Simulation summary

Crystal & Symmetry & Method & Result \\
\hline
BaCu$_{2}$As$_{4}$ & Fddd & r2SCAN meta-GGA & Fermi-level DOS projected onto Ba 5d orbitals (per eV per Ba atom) 0.16; Fermi-level DOS projected onto Cu 3d orbitals (per eV per Cu atom) 0.11; Fermi-level DOS projected onto As 4s orbitals (per eV per As atom) 0.028; Fermi-level DOS projected onto As 4p orbitals (per eV per As atom) 0.27 \\
NbCoIr & P6$_{3}$/mmc & r2SCAN meta-GGA & Fermi-level DOS projected onto Nb 4d orbitals (per eV per Nb atom) 0.40; Fermi-level DOS projected onto Co 3d orbitals (per eV per Co atom) 0.59; Fermi-level DOS projected onto Ir 5d orbitals (per eV per Ir atom) 0.49 \\
LaZrS$_{3}$ & Pnma & r2SCAN meta-GGA & Fermi-level DOS projected onto La 5d orbitals (per eV per La atom) 0.17; Fermi-level DOS projected onto La 4f orbitals (per eV per La atom) 0.12; Fermi-level DOS projected onto Zr 4d orbitals (per eV per Zr atom) 0.90; Fermi-level DOS projected onto S 3p orbitals (per eV per S atom) 0.063 \\
AgZn$_{5}$Al$_{2}$ & Pbam & r2SCAN meta-GGA & Fermi-level DOS projected onto Ag 4d orbitals (per eV per Ag atom) 0.061; Fermi-level DOS projected onto Zn 3d orbitals (per eV per Zn atom) 0.011; Fermi-level DOS projected onto Al 3p orbitals (per eV per Al atom) 0.36 \\
Pt$_{5}$AgP & P4/mmm & r2SCAN meta-GGA & Fermi-level DOS projected onto Pt 5d orbitals (per eV per Pt atom) 0.73; Fermi-level DOS projected onto Ag 4d orbitals (per eV per Ag atom) 0.26; Fermi-level DOS projected onto P 3p orbitals (per eV per P atom) 0.37 \\
Ba$_{3}$LaIn$_{4}$ & P4/mmm & r2SCAN meta-GGA & Fermi-level DOS projected onto Ba 5d orbitals (per eV per Ba atom) 0.33; Fermi-level DOS projected onto La 5d orbitals (per eV per La atom) 0.61; Fermi-level DOS projected onto La 4f orbitals (per eV per La atom) 0.064; Fermi-level DOS projected onto In 5s orbitals (per eV per In atom) 0.029; Fermi-level DOS projected onto In 5p orbitals (per eV per In atom) 0.40 \\
Pd$_{8}$Te$_{2}$Se & C2/m & r2SCAN meta-GGA & Fermi-level DOS projected onto Pd 4d orbitals (per eV per Pd atom) 0.34; Fermi-level DOS projected onto Te 5s orbitals (per eV per Te atom) 0.12; Fermi-level DOS projected onto Te 5p orbitals (per eV per Te atom) 0.38; Fermi-level DOS projected onto Se 4p orbitals (per eV per Se atom) 0.51 \\
Cu$_{7}$Au$_{4}$Ge & P$\bar{1}$ & r2SCAN meta-GGA & Fermi-level DOS projected onto Cu 3d orbitals (per eV per Cu atom) 0.11; Fermi-level DOS projected onto Au 5d orbitals (per eV per Au atom) 0.087; Fermi-level DOS projected onto Ge 4s orbitals (per eV per Ge atom) 0.068; Fermi-level DOS projected onto Ge 4p orbitals (per eV per Ge atom) 0.51 \\
ScCoCuIn & F$\bar{4}$3m & r2SCAN meta-GGA & Fermi-level DOS projected onto Sc 3d orbitals (per eV per Sc atom) 0.69; Fermi-level DOS projected onto Co 3d orbitals (per eV per Co atom) 0.34; Fermi-level DOS projected onto Cu 3d orbitals (per eV per Cu atom) 0.11; Fermi-level DOS projected onto In 5s orbitals (per eV per In atom) 0.016; Fermi-level DOS projected onto In 5p orbitals (per eV per In atom) 0.33 \\
Ta$_{4}$Nb$_{2}$In$_{3}$C$_{3}$ & C2/c & r2SCAN meta-GGA & Fermi-level DOS projected onto Ta 5d orbitals (per eV per Ta atom) 0.64; Fermi-level DOS projected onto Nb 4d orbitals (per eV per Nb atom) 0.81; Fermi-level DOS projected onto In 5s orbitals (per eV per In atom) 0.004; Fermi-level DOS projected onto In 5p orbitals (per eV per In atom) 0.12; Fermi-level DOS projected onto C 2p orbitals (per eV per C atom) 0.063 \\
Sc$_{6}$ON$_{5}$ & C2/m & r2SCAN meta-GGA & Fermi-level DOS projected onto Sc 3d orbitals (per eV per Sc atom) 0.23; Fermi-level DOS projected onto O 2p orbitals (per eV per O atom) 0.026; Fermi-level DOS projected onto N 2p orbitals (per eV per N atom) 0.033 \\
α-Ta$_{3}$Ge & - & r2SCAN meta-GGA & Fermi-level DOS projected onto Ta 5d orbitals (per eV per Ta atom) 0.73; Fermi-level DOS projected onto Ge 4s orbitals (per eV per Ge atom) 0.010; Fermi-level DOS projected onto Ge 4p orbitals (per eV per Ge atom) 0.084 \\